hydroxylated m-HfO2(001) at a bridging OH coverage of 7.6 nm⁻², N atom (in C11H24HfN3; bonded to 2 C and Hf; accepting an H bond from O) of reacted HfCp(NMe2)3 (turned into C11H24HfN3 (with H from the slab, on Hf and O)), at a coverage of 0.95/nm² | PBEsol ΔSCF on r2SCAN+rVV10 geometries (remark: its lab check passed, but had no case like this; other products may be lower) | N 1s BE (vs. E_vac of the adsorbate-free surface, one-point calibration to experiment): 403.51 eV
clean anatase TiO2(101) surface, N atom (bonded to N, and to Ti of the surface) of intact adsorbed N2O, at a coverage of 0.86/nm² | PBEsol ΔSCF on r2SCAN+rVV10 geometries (remark: less sure, as electrons probably drifted into a level that the hole pulls down) | N 1s BE (vs. E_vac of the adsorbate-free surface, one-point calibration to experiment): 407.26 eV
bare (10-10) face of beta-Si3N4, surface N atom (bonded to 3 Si; 2.0 Å below the adsorbate-free surface's top heavy atom; one of 2 alike) beside intact adsorbed CO, at a coverage of 0.76/nm² | HSE06 ΔSCF on r2SCAN+rVV10 geometries (remark: its lab check passed, but had no case like this; a bond of the surface opens) | N 1s BE (vs. E_vac of the adsorbate-free surface, one-point calibration to experiment): 403.42 eV | N 1s BE shift from the substrate signal: -0.17 eV
NH2/NH3-terminated GaN(0001) (3:1, one adsorbate on each top Ga atom), surface N atom (bonded to 3 H and Ga; donating 2 H bonds to N, donating an H bond to O; 0.1 Å below the adsorbate-free surface's top heavy atom) beside reacted HCOOH (split into CHO2 (with no bond to the surface) and H (on N)), at a coverage of 0.95/nm² | HSE06 ΔSCF on r2SCAN+rVV10 geometries (remark: its lab check passed, but had no case like this; the slab has an unscreened polarization field; the slab's own field lowers the top's lines by roughly 0.2 eV against the substrate's; other products may be lower) | N 1s BE (vs. E_vac of the adsorbate-free surface, one-point calibration to experiment): 403.27 eV | N 1s BE shift from the substrate signal: 2.23 eV
amorphous Al2O3 between TiN(001) electrodes with 5.2 more O per nm², N atom (bonded to 5 Ti at 2.04 to 2.20 Å; 2.3 Å from the defect's centre; in the electrode's outer plane) at Si on Al's site (2.2 Å into the amorphous Al2O3 from the electrode's outer plane) in a stack | PBEsol ΔSCF on r2SCAN geometries (remark: atoms' shifts narrowly missed their lab check; one small model of the interface; the stack has a lower, rebuilt form) | Fermi-level-referenced N 1s binding energy (calibrated with one measured line): 396.74 eV | EB(N 1s) − mean EB(N 1s, defect-free electrode interior): -0.76 eV | initial-state component of the N 1s binding-energy shift, referenced to the average peak position inside the electrode in the defect-free structure: -0.68 eV | contribution of final-state effects to the nitrogen 1s XPS shift from the mean peak position inside the electrode of the defect-free system: -0.08 eV
clean W(110), N atom (bonded to 2 C and Ti) of intact adsorbed Ti(NMe2)4, at a coverage of 0.88/nm² | PBEsol ΔSCF on r2SCAN+rVV10 geometries (remark: its lab check passed, but had no case like this; at best metastable, as a reacted form is lower; the hole is probably overscreened in this small cell; a charge-transfer final state, so the main line may lie higher) | N 1s BE (vs. EF, one-point calibration to experiment): 398.10 eV
clean Ta(110), N atom (in C6H18N3Ti; bonded to 2 C and Ti, and to Ta of the surface; one of 2 alike) of the adsorbed product of the step Ti(NMe2)4 → Ti(NMe2)3* + NMe2*, at a coverage of 0.81/nm² | PBEsol ΔSCF on r2SCAN+rVV10 geometries (remark: its lab check passed, but had no case like this; the product may have lower forms) | N 1s BE (vs. EF, one-point calibration to experiment): 398.73 eV
bare (100)-oriented germanium surface with asymmetric dimers in a primitive (2×2) pattern, N atom (bonded to 2 C and Si) of intact adsorbed SiH3(NiPr2), at a coverage of 0.78/nm² | r2SCAN ΔSCF on r2SCAN+rVV10 geometries (remark: its lab check passed, but had no case like this) | N 1s BE (vs. E_vac of the adsorbate-free surface, one-point calibration to experiment): 403.42 eV
bare Co(0001), N atom (bonded to H, C and N) of intact adsorbed benzotriazole, coverage 1.19 per nm² | RPBE ΔSCF on r2SCAN+rVV10 geometries (remark: its lab check passed, but had no case like this) | N 1s BE (vs. EF, one-point calibration to experiment): 400.38 eV
bare, unpassivated (110) In0.5Ga0.5As, N atom (bonded to 2 C and Si, and to In of the surface) of intact adsorbed SiMe3(NMe2), at a coverage of 0.69/nm² | PBEsol ΔSCF on r2SCAN+rVV10 geometries (remark: its lab check passed, but had no case like this; the alloy is an ordered stand-in) | N 1s BE (vs. E_vac of the adsorbate-free surface, one-point calibration to experiment): 404.20 eV
bare, unpassivated (100) TiN, surface N atom (bonded to 5 Ti, and to B of the adsorbate; level with the adsorbate-free surface's top heavy atom) beside the adsorbed product of the step BCl3 → BCl2* + Cl*, at a coverage of 0.86/nm² | PBEsol ΔSCF on r2SCAN+rVV10 geometries (remark: its lab check passed, but had no case like this; the product may have lower forms) | N 1s BE (vs. EF, one-point calibration to experiment): 397.73 eV | N 1s BE shift from the substrate signal: 0.29 eV
hydroxyl-covered wurtzite-type ZnO(0001) bearing 5.6 bridge-bonded OH groups per square nanometer, N atom (in C6H16NSi; bonded to 2 C and Si) of reacted SiH3(NiPr2) (split into C6H16NSi (on O) and H (on Zn)), at a coverage of 0.92/nm² | PBEsol ΔSCF on r2SCAN+rVV10 geometries (remark: its lab check passed, but had no case like this; the slab has an unscreened polarization field; the slab's own field lowers the top's lines by roughly 0.2 eV against the substrate's; other products may be lower) | N 1s BE (vs. E_vac of the adsorbate-free surface, one-point calibration to experiment): 401.74 eV
clean In2O3(111) (bixbyite, space group Ia-3), N atom (bonded to 2 C and Hf, and to In of the surface; one of 2 alike) of intact adsorbed Hf(NEtMe)4, at a coverage of 0.56/nm² | HSE06 ΔSCF on r2SCAN+rVV10 geometries (remark: its lab check passed, but had no case like this) | N 1s BE (vs. E_vac of the adsorbate-free surface, one-point calibration to experiment): 403.55 eV
bare InP(110), N atom (in C6H18N3Ti; bonded to 2 C and Ti; one of 2 alike) of the adsorbed product of the step Ti(NMe2)4 → Ti(NMe2)3* + NMe2*, coverage 0.68 per nm² | PBEsol ΔSCF on r2SCAN+rVV10 geometries (remark: its lab check passed, but had no case like this; the product may have lower forms) | N 1s BE (vs. E_vac of the adsorbate-free surface, one-point calibration to experiment): 403.57 eV
bare Si(100), with buckled dimers (p(2×2)), N atom (bonded to H, C and Si) of intact adsorbed SiH2(NHtBu)2, coverage 0.42 per nm² | HSE06 ΔSCF on r2SCAN+rVV10 geometries (remark: its lab check passed, but had no case like this; at best metastable, as a reacted form is lower) | N 1s BE (vs. E_vac of the adsorbate-free surface, one-point calibration to experiment): 403.41 eV
a-Al2O3 functionalized with OH at 7.2 groups/nm², N atom (bonded to 2 C and Ta; one of 3 alike) of intact adsorbed Ta(NtBu)(NEt2)3, at a coverage of 0.45/nm² | PBEsol ΔSCF on r2SCAN+rVV10 geometries (remark: its lab check passed, but had no case like this; one small patch, and a learned potential made the glass; the surface is metastable, as it has a lower form; at best metastable, as a reacted form is lower) | N 1s BE (vs. E_vac of the adsorbate-free surface, one-point calibration to experiment): 402.34 eV